{"compound": "Pt5CuSi", "space_group": "P4/mmm", "system": "on the lattice of Pt5AgSi", "method": "SG4", "K_0 [GPa]": 198}
{"compound": "Co5Pt6", "space_group": "Immm", "method": "EAM (force field)", "remark": "doubtful: it relaxed to a cell whose proportions differ from the given one's by over 8%", "K_0 [GPa]": 227}
{"compound": "Ga6AsP5", "space_group": "R3", "method": "PET-OMAD-S (machine-learned potential)", "K_0 [GPa]": 76}
{"compound": "WTi5Al2", "space_group": "P-4m2", "method": "PET-OMat-S (machine-learned potential)", "K_0 [GPa]": 125}
{"compound": "InB4P2As3", "space_group": "Imm2", "method": "PET-MAD-S 1.6 (machine-learned potential)", "K_0 [GPa]": 121}
{"compound": "Ba2MnTeO6", "space_group": "Fm-3m", "method": "PET-OMat-S (machine-learned potential)", "K_0 [GPa]": 113}
{"compound": "ScCu2Zn", "space_group": "Pm-3m", "method": "PET-OMAD-S (machine-learned potential)", "K_0 [GPa]": 104}
{"compound": "Mg4S2I3Br", "space_group": "Cm", "system": "same cell size and shape as Mg4Se2I3Br", "method": "r²SCAN+D3(BJ)", "K_0 [GPa]": 18}
{"compound": "RuPt4Zn", "space_group": "P4/mmm", "method": "PBEsol", "K_0 [GPa]": 265}
{"compound": "BaSrTe2", "space_group": "P4/mmm", "method": "r2SCAN", "K_0 [GPa]": 33}
{"compound": "CeRu2BP", "space_group": "Cmcm", "method": "MACE-MPA-0 (machine-learned potential)", "K_0 [GPa]": 173}
{"compound": "MgAgP", "space_group": "P4/nmm", "method": "HSE06", "K_0 [GPa]": 83}
{"compound": "lithium hexafluorostannate", "space_group": "P-31m", "system": "same cell size and shape as Li2PbF6", "method": "PBEsol", "K_0 [GPa]": 45}
{"compound": "TiNb6Pb", "space_group": "Amm2", "method": "MACE-MPA-0 (machine-learned potential)", "K_0 [GPa]": 160}
{"compound": "Mg4Sn2S3Se3", "space_group": "Cm", "method": "PBEsol", "K_0 [GPa]": 62}
{"compound": "Ca2PtO4", "space_group": "Cmmm", "method": "r2SCAN", "K_0 [GPa]": 107}
{"compound": "ZrPdSi", "space_group": "P-62m", "method": "PET-OMat-S (machine-learned potential)", "K_0 [GPa]": 150}
{"compound": "Sc3SnN2", "space_group": "P63/mmc", "method": "SevenNet-l3i5 (machine-learned potential)", "K_0 [GPa]": 131}
{"compound": "Co2B", "space_group": "P63/mmc", "method": "MACE-MPA-0 (machine-learned potential)", "K_0 [GPa]": 215}
{"compound": "Cd2ZnSe2Te", "space_group": "I-4m2", "method": "PBEsol", "K_0 [GPa]": 52}
{"compound": "PbIrF6", "space_group": "R-3", "method": "SevenNet-l3i5 (machine-learned potential)", "remark": "doubtful: it relaxed to a cell whose proportions differ from the given one's by over 8%", "K_0 [GPa]": 13}
{"compound": "PbMnCdF6", "space_group": "P312", "method": "PET-OMat-S (machine-learned potential)", "K_0 [GPa]": 59}
{"compound": "Gd3Pt2AuIn3", "space_group": "P-62m", "system": "same cell size and shape as La3Pt2AuIn3", "method": "SevenNet-l3i5 (machine-learned potential)", "K_0 [GPa]": 58}
{"compound": "FeRh2Al4", "space_group": "I4/mmm", "method": "r2SCAN", "K_0 [GPa]": 174}